First-principles data

## Ti2VAu in P42/mmc, Zr on the Ti site (Zr_{Ti}), 1 in 16
HSE06 results
near-Fermi-level density of states (DOS, window half-width ≈ 0.4 eV): 0.688 states/eV per atom

## La9In3N2 in P-3m1
HSE06 results
near-Fermi-level density of states (DOS, window half-width ≈ 0.4 eV): 0.591 states/eV per atom

## YScNb2O8 in I-4
r2SCAN results
electron band mass: 3.37 mₑ

## RaSrHfSnO6 in F-43m, Bi on the Hf site (BiHf), 1 in 4
r2SCAN results
net magnetic moment of the simulation cell (spin only): 0.993 μB
largest local magnetic moment (spin contribution): 0.208 μB

## LaBiO4 in C2/c, (001)-oriented surface, 6.2 Å film
HSE06 results
computed energy band gap: 2.36 eV

## tetradymite-type Bi2Te2Se in R-3m, Sc on the Bi site (ScBi), 1 in 14
MACE-MPA-0 (machine-learned potential) results
remark: doubtful: it includes the strain energy of another functional's geometry
ΔE_sub: -2.51 eV

## Ti6Sn2O in P-3m1, neutral Sn self-interstitial (Sn_{i}), 27-atom cell, from the pure elements
LDA results
remark: doubtful: it includes the strain energy of another functional's geometry
energy of formation: 2.94 eV

## RbAgGaF6 in C2
SevenNet-0 (machine-learned potential) results
remark: doubtful
lowest optical-branch frequency at the BZ center (negative for an imaginary mode): 56.87 cm⁻¹